CoGeNb (Pnma) by DFT-r2SCAN -> electronic DOS at the Fermi energy 0.32 per eV per atom
GeSe<sub>3</sub>Te<sub>2</sub>Y<sub>6</sub> (C2/m) by r²SCAN+rVV10 -> electronic DOS at the Fermi energy 0.38 per eV per atom
C<sub>6</sub>HfTa<sub>5</sub> (C2/m) by DFT-r2SCAN -> electronic DOS at the Fermi energy 0.29 per eV per atom
Au<sub>2</sub>IrSn<sub>6</sub> (Immm) by DFT-r2SCAN -> electronic DOS at the Fermi energy 0.44 per eV per atom
Pr4MgCo (F-43m) by DFT-r2SCAN -> electronic DOS at the Fermi energy 0.78 per eV per atom
Ca2Ag2Al3 (C2/m) by DFT-r2SCAN -> electronic DOS at the Fermi energy 0.43 per eV per atom
La4GaSbO (Cmcm) by r²SCAN+rVV10 -> electronic DOS at the Fermi energy 0.66 per eV per atom
Mg9ZnGa2 (P4/mmm) by DFT-r2SCAN -> electronic DOS at the Fermi energy 0.36 per eV per atom
Ag<sub>3</sub>AuSr (Cmcm) by DFT-r2SCAN -> electronic DOS at the Fermi energy 0.40 per eV per atom
Ag<sub>2</sub>O<sub>9</sub>P<sub>3</sub> (P6<sub>3</sub>/mcm) by DFT-r2SCAN -> electronic DOS at the Fermi energy 0.21 per eV per atom
Mg<sub>7</sub>RuY<sub>3</sub> (P6<sub>3</sub>/mmc) by DFT-r2SCAN -> electronic DOS at the Fermi energy 0.55 per eV per atom
Ce<sub>3</sub>Cs<sub>3</sub>S<sub>8</sub>Sn (R-3m) by r²SCAN+rVV10 -> electronic DOS at the Fermi energy 0.81 per eV per atom
AsCuGeZr (P4/nmm) by DFT-r2SCAN -> electronic DOS at the Fermi energy 0.25 per eV per atom
SrCaNi8Sn4 (I422) by DFT-r2SCAN -> electronic DOS at the Fermi energy 0.63 per eV per atom
MgNbPd<sub>6</sub> (P4/mmm) by DFT-r2SCAN -> electronic DOS at the Fermi energy 0.36 per eV per atom
Cu<sub>4</sub>MgSc<sub>2</sub>Y (R-3m) by DFT-r2SCAN -> electronic DOS at the Fermi energy 0.60 per eV per atom
Ir<sub>2</sub>MgRh (Imma) by DFT-r2SCAN -> electronic DOS at the Fermi energy 0.77 per eV per atom
Au<sub>15</sub>Ba<sub>2</sub>Sn<sub>2</sub> (R-3m) by DFT-r2SCAN -> electronic DOS at the Fermi energy 0.31 per eV per atom
La6IrSe3S2 (C2/m) by r²SCAN+rVV10 -> electronic DOS at the Fermi energy 0.52 per eV per atom
MgIn3Ga2 (C2/m) by DFT-r2SCAN -> electronic DOS at the Fermi energy 0.37 per eV per atom
F<sub>6</sub>Fr<sub>2</sub>RbZn (Fm-3m) by DFT-r2SCAN -> electronic DOS at the Fermi energy 0.72 per eV per atom
CaMg<sub>2</sub>Zn<sub>6</sub> (Immm) by DFT-r2SCAN -> electronic DOS at the Fermi energy 0.33 per eV per atom
Ag<sub>4</sub>Au<sub>5</sub>Pd<sub>2</sub> (C2/m) by DFT-r2SCAN -> electronic DOS at the Fermi energy 0.29 per eV per atom
CHfInZr (R3m) by DFT-r2SCAN -> electronic DOS at the Fermi energy 0.23 per eV per atom